{"formula": "La2MoO5", "sg": "I4/m", "case": "Fe substituting for Mo, 1 in 4", "xc": "HISS", "computed ε(lowest unoccupied) − ε(highest occupied) [eV]": 0.000, "total magnetic moment per cell [μ_B]": 2, "largest local spin magnetic moment μ_spin [μ_B]": 1.543}